First-principles data

| Compound | Case | Method | Remark | Result |
|---|---|---|---|---|
| dissociation of Rh(acac)3* into Rh(acac)2* and acac* on Rh(111) with 11.4 preadsorbed Al atoms per nm² | 1.57 nm² cell, acac: acetylacetonate | harmonic transition-state theory on optB88-vdW//rev-vdW-DF2 | the same calculation in rev-vdW-DF2 missed its lab check on clean surfaces' barriers; the surface itself rearranges; the layer has a lower arrangement that the search missed; the barrier may be far too high, as the path may not begin at the reactant's lowest pose; the search may have missed a lower arrangement of the layer; the path may rise further; only an estimate, as no saddle converged; may be too fast, as any rise to the separated fragments isn't counted; further bonds break past the saddle | log10(kf/s⁻¹) at 200 °C -18.2; log10(kf/s⁻¹) at 300 °C -12.2; log10(kf/s⁻¹) at 400 °C -8.0 |
| reaction Ir(acac)(CO)2* + O* → Ir(acac)(CO)* + CO2* on Ir(100) | acac: acetylacetonate | harmonic transition-state theory on RPBE//rev-vdW-DF2 | only an estimate, as no saddle converged | log10 of the forward rate coefficient in s⁻¹ per surface site at 200 °C, for unit coverages of the reactants -0.9; log10 of the forward rate coefficient in s⁻¹ per surface site at 300 °C, for unit coverages of the reactants 1.4; log10 of the forward rate coefficient in s⁻¹ per surface site at 400 °C, for unit coverages of the reactants 3.0; log10 of the reverse rate constant in s⁻¹ at 300 °C, per site at unit coverages 6.4 |
| CH3CH(CH3)OH(ads) → CH3CH(CH3)O(ads) + H(ads) on Ru(0001) at a CH2CHCH2 precoverage of 2.9 nm⁻² | periodic surface cell of 1.02 square nanometres | harmonic transition-state theory on rev-vdW-DF2 | this method missed its lab check on clean surfaces' barriers; may be too fast, as any rise to the separated fragments isn't counted | log10(kf/s⁻¹) at 200 °C 9.9; log10(kf/s⁻¹) at 300 °C 10.4; log10(kf/s⁻¹) at 400 °C 10.8 |
| bond-breaking step MoO2F2* → MoOF2* + O* on boron-precovered molybdenum (110), 23.2 B nm⁻² | periodic surface cell of 1.12 square nanometres | harmonic transition-state theory on rev-vdW-DF2 | this method missed its lab check on clean surfaces' barriers; may be too fast, as any rise to the separated fragments isn't counted | log10(kf/s⁻¹) at 200 °C 4.7; log10(kf/s⁻¹) at 300 °C 6.1; log10(kf/s⁻¹) at 400 °C 7.1; base-10 logarithm of the reactive sticking coefficient at 300 °C 0.0 |
| AlBrI* → AlBr* + I* step on Al-terminated D0₂₃-ZrAl3(110) | - | harmonic transition-state theory on r2SCAN+rVV10//rev-vdW-DF2 | the same calculation in rev-vdW-DF2 missed its lab check on barriers | log10(kf/s⁻¹) at 200 °C 10.8; log10(kf/s⁻¹) at 300 °C 11.1; log10(kf/s⁻¹) at 400 °C 11.3; log10 of the reverse rate constant in s⁻¹ at 300 °C, per site at unit coverages 10.9 |
| surface reaction SiF2I2_ads → SiF2I_ads + I_ads on tetragonal MoSi2(110) terminated by both Mo and Si atoms | - | harmonic transition-state theory on r2SCAN+rVV10//rev-vdW-DF2 | the same calculation in rev-vdW-DF2 missed its lab check on barriers | log10(kf/s⁻¹) at 200 °C 11.7; log10(kf/s⁻¹) at 300 °C 11.8; log10(kf/s⁻¹) at 400 °C 11.9; log10 of the reverse rate constant in s⁻¹ at 300 °C, per site at unit coverages 2.6; base-10 logarithm of the reactive sticking coefficient at 300 °C 0.0 |
| the reaction SiI3* → SiI2* + I* on Ni/Si-terminated NiSi(010) (axes b < a < c) | - | harmonic transition-state theory on optB88-vdW//rev-vdW-DF2 | the same calculation in rev-vdW-DF2 missed its lab check on barriers; an adsorbate has partly split | log10(kf/s⁻¹) at 200 °C 10.6; log10(kf/s⁻¹) at 300 °C 10.9; log10(kf/s⁻¹) at 400 °C 11.1 |
| reaction of adsorbed cyclo[CH2CH2CHCHCH2CHCHCH] with adsorbed O to adsorbed cyclo[CCHCH2CH2CHCHCH2CH] and OH on Pt(111) | - | harmonic transition-state theory on r2SCAN+rVV10//rev-vdW-DF2 | the same calculation in rev-vdW-DF2 missed its lab check on barriers | log10 of the forward rate coefficient in s⁻¹ per surface site at 200 °C, for unit coverages of the reactants -3.3; log10 of the forward rate coefficient in s⁻¹ per surface site at 300 °C, for unit coverages of the reactants -0.4; log10 of the forward rate coefficient in s⁻¹ per surface site at 400 °C, for unit coverages of the reactants 1.6; log10 of the reverse rate constant in s⁻¹ at 300 °C, per site at unit coverages -0.3 |
| AlH3* → AlH2* + H* on the Al-terminated Ni2Al3(10-11) surface | - | harmonic transition-state theory on optB88-vdW//rev-vdW-DF2 | the same calculation in rev-vdW-DF2 missed its lab check on barriers | log10(kf/s⁻¹) at 200 °C 9.9; log10(kf/s⁻¹) at 300 °C 10.7; log10(kf/s⁻¹) at 400 °C 11.2; log10 of the reverse rate constant in s⁻¹ at 300 °C, per site at unit coverages 9.8; base-10 logarithm of the reactive sticking coefficient at 300 °C 0.0 |
| reaction Al(N(CH3)2)2(iPr-amd)* → Al(N(CH3)2)(iPr-amd)* + N(CH3)2* on Al/Cu-terminated θ-CuAl2(101) | iPr-amd: N,N'-diisopropylacetamidinate | harmonic transition-state theory on optB88-vdW//rev-vdW-DF2 | the same calculation in rev-vdW-DF2 missed its lab check on barriers | log10(kf/s⁻¹) at 200 °C 10.7; log10(kf/s⁻¹) at 300 °C 11.1; log10(kf/s⁻¹) at 400 °C 11.4; log10 of the reverse rate constant in s⁻¹ at 300 °C, per site at unit coverages 4.7; base-10 logarithm of the reactive sticking coefficient at 300 °C 0.0 |
| the reaction AlFI2* → AlFI* + I* on Al-terminated NiAl(100) | - | harmonic transition-state theory on optB88-vdW//rev-vdW-DF2 | the same calculation in rev-vdW-DF2 missed its lab check on barriers; no saddle, as the path falls straight to the products | log10(kf/s⁻¹) at 200 °C 12.7; log10(kf/s⁻¹) at 300 °C 12.7; log10(kf/s⁻¹) at 400 °C 12.7; log10 of the reverse rate constant in s⁻¹ at 300 °C, per site at unit coverages 11.2; base-10 logarithm of the reactive sticking coefficient at 300 °C 0.0 |
| OCFO* → CFO* + O* on Cu(111) | - | harmonic transition-state theory on r2SCAN+rVV10//rev-vdW-DF2 | the same calculation in rev-vdW-DF2 missed its lab check on barriers | log10(kf/s⁻¹) at 200 °C -7.5; log10(kf/s⁻¹) at 300 °C -4.0; log10(kf/s⁻¹) at 400 °C -1.5; log10 of the reverse rate constant in s⁻¹ at 300 °C, per site at unit coverages 6.1 |
| surface reaction RuCl2(CO)3(a) → RuCl2(CO)2(a) + CO(a) on Al-terminated RuAl(100) with Cl preadsorbed at 3.7 atoms nm⁻² | periodic surface cell of 1.07 square nanometres | harmonic transition-state theory on r2SCAN+rVV10//rev-vdW-DF2 | the same calculation in rev-vdW-DF2 missed its lab check on clean surfaces' barriers; the search may have missed a lower arrangement of the layer; may be too fast, as any rise to the separated fragments isn't counted | log10(kf/s⁻¹) at 200 °C 1.5; log10(kf/s⁻¹) at 300 °C 3.3; log10(kf/s⁻¹) at 400 °C 4.5; base-10 logarithm of the reaction probability per incident gas molecule at 300 °C, if not blocked by the layer 0.0 |
| dissociation of SiCl3N(C(CH3)(NCH3))(CH3)* into SiCl2N(C(CH3)(NCH3))(CH3)* and Cl* on Co/Si-terminated CoSi2(110) | - | harmonic transition-state theory on r2SCAN+rVV10//rev-vdW-DF2 | the same calculation in rev-vdW-DF2 missed its lab check on barriers; a lower, chelated state may have been missed; the saddle is mainly another motion than the bond's breaking | log10(kf/s⁻¹) at 200 °C 8.1; log10(kf/s⁻¹) at 300 °C 8.6; log10(kf/s⁻¹) at 400 °C 9.1 |
| reaction AlH3(N(CH3)3)* → AlH3* + N(CH3)3* on Al-terminated γ-TiAl(110) precovered with 3.7 CH3CH(CH3)O per nm² | periodic surface cell of 1.37 square nanometres | harmonic transition-state theory on r2SCAN+rVV10//rev-vdW-DF2 | the same calculation in rev-vdW-DF2 missed its lab check on clean surfaces' barriers; the layer rearranges into a higher form than its reference, and a lower one may exist; it may split as it lands; the search may have missed a lower arrangement of the layer; the barrier may be far too high, as the top wasn't joined to the reactant; no saddle, as the path falls straight to the products; the slab's lower magnetic state isn't used; may be too fast, as any rise to the separated fragments isn't counted | log10(kf/s⁻¹) at 200 °C 3.6; log10(kf/s⁻¹) at 300 °C 5.4; log10(kf/s⁻¹) at 400 °C 6.7 |
| step in which adsorbed cyclo[CH(SiH)CHCHCHCH] gives up H to the Si/Ti-terminated TiSi2(131) surface of the C54 phase (axes a < b < c), leaving cyclo[CH(Si)CHCHCHCH]* | - | harmonic transition-state theory on RPBE//rev-vdW-DF2 | - | log10(kf/s⁻¹) at 200 °C 10.3; log10(kf/s⁻¹) at 300 °C 10.9; log10(kf/s⁻¹) at 400 °C 11.2; log10 of the reverse rate constant in s⁻¹ at 300 °C, per site at unit coverages 10.5 |
| the reaction SiH3N(CH3)2* → N(CH3)2* + SiH3* on Si-terminated NbSi2(10-12) precovered with 3.9 CH3O per nm² | 1.53 nm² cell | harmonic transition-state theory on rev-vdW-DF2 | this method missed its lab check on clean surfaces' barriers; an adsorbed state may be short-lived; only an estimate, as no saddle converged; may be too fast, as any rise to the separated fragments isn't counted; further bonds break past the saddle | log10(kf/s⁻¹) at 200 °C 11.7; log10(kf/s⁻¹) at 300 °C 11.9; log10(kf/s⁻¹) at 400 °C 12.0 |
| reaction HfCpNCl2* → HfNCl2* + (Cp)* on Hf/N-terminated HfN(100) | - | harmonic transition-state theory on rev-vdW-DF2 | this method missed its lab check on barriers; the saddle is mainly another motion than the bond's breaking | log10(kf/s⁻¹) at 200 °C -4.9; log10(kf/s⁻¹) at 300 °C -1.6; log10(kf/s⁻¹) at 400 °C 0.8; log10 of the reverse rate constant in s⁻¹ at 300 °C, per site at unit coverages -4.3 |
| the reaction CH2NH2* → CHNH2* + H* on Si-terminated Mo5Si3(110) | - | harmonic transition-state theory on optB88-vdW//rev-vdW-DF2 | the same calculation in rev-vdW-DF2 missed its lab check on barriers | log10(kf/s⁻¹) at 200 °C 3.5; log10(kf/s⁻¹) at 300 °C 5.0; log10(kf/s⁻¹) at 400 °C 6.1; log10 of the reverse rate constant in s⁻¹ at 300 °C, per site at unit coverages 4.8 |